## Sc2AgGeN4 [P-6m2], +0.75% shear strain between [0001] and [11-20]
SevenNet-0 (machine-learned potential) results
ΔE vs. the undeformed cell: 0.122 meV/atom
σ_shear: 0.387 GPa

## zinc-blende AsGa, -1% isotropic strain within the (110) plane
bond-order (force field) results
ΔE vs. the undeformed cell: 2.122 meV/atom
mean in-plane stress (negative in compression): -1.507 GPa

## tetragonal O₃PbTi [P4mm], +3.6% biaxial (100) strain at constant perpendicular cell length
hybrid DFT (HSE06) results
remark: doubtful: it includes the strain energy of another functional's geometry
ΔE vs. the undeformed cell: 10.09 meV/atom

## rhombohedral CrO₃V [R3c], [11̄00]–[112̄0] shear strain: +3%
PET-OMat-S (machine-learned potential) results
ΔE vs. the undeformed cell: 2.290 meV/atom
σ_shear: 2.398 GPa